Computed values

formula; space group; system; method; remark; relaxation energy in charge state +2, from the equilibrium geometry of charge state +1 [eV]; Huang–Rhys factor in charge state +2, starting from the geometry of charge state +1; ħΩ (charge +2, +2/+1 configuration coordinate) [meV]; ħΩ (charge +1, +2/+1 configuration coordinate) [meV]; PL FWHM (0 K, hole capture, initial charge +1) [eV]
IGZO; P2/m; Vac(O) center, with its cations ordered, on the O site with 3 In + 1 Zn neighbours at a mean 2.12 Å, net spin 0 μB at charge +2 and 1 μB at charge +1, in a metastable form at charge +2; HSE06 hybrid DFT; "one charge is never the lowest (negative U); such values missed their lab check"; 1.00; 51; 16; 15; 0.39